First-principles data

| compound | space group | case | theory | remark | result |
|---|---|---|---|---|---|
| rutile germania | - | hydrogen interstitial, in its lowest form at each charge | HSE | not checked against measurements | lowest principal value of the elastic dipole (positive if it expands the crystal) (charge +1, Fermi level at the valence band top) -1.6 eV; middle principal value of the elastic dipole (positive if it expands the crystal) (charge +1, Fermi level at the valence band top) 4.0 eV; highest principal value of the elastic dipole (positive if it expands the crystal) (charge +1, Fermi level at the valence band top) 11.3 eV |
| IGZO (InGaZnO₄) | P2/m, No. 10 | complex of an indium vacancy and an aluminum-for-zinc substitution, with its cations ordered, in its lowest form at each charge | HSEsol | the supercell may bias an open shell's anisotropy; not checked against measurements | lowest principal value of the elastic dipole (positive if it expands the crystal) (charge -1, Fermi level at the valence band top) -7.6 eV; middle principal value of the elastic dipole (positive if it expands the crystal) (charge -1, Fermi level at the valence band top) -3.9 eV; highest principal value of the elastic dipole (positive if it expands the crystal) (charge -1, Fermi level at the valence band top) -2.1 eV |
| monoclinic HfO2 | P21/c | Ti on Hf's site next to interstitial N, in its lowest form at each charge | DD-r2SCAN | the supercell may bias an open shell's anisotropy; not checked against measurements | lowest principal value of the elastic dipole (positive if it expands the crystal) (charge +2, Fermi level at the valence band top) -4.4 eV; middle principal value of the elastic dipole (positive if it expands the crystal) (charge +2, Fermi level at the valence band top) -1.1 eV; highest principal value of the elastic dipole (positive if it expands the crystal) (charge +2, Fermi level at the valence band top) 2.5 eV |
| wurtzite aluminum nitride | - | strontium-for-aluminum substitution, in its lowest form at each charge | DD-r2SCAN | not checked against measurements | lowest principal value of the elastic dipole (positive if it expands the crystal) (charge -1, Fermi level at the valence band top) 14.6 eV; middle principal value of the elastic dipole (positive if it expands the crystal) (charge -1, Fermi level at the valence band top) 28.4 eV; highest principal value of the elastic dipole (positive if it expands the crystal) (charge -1, Fermi level at the valence band top) 28.4 eV |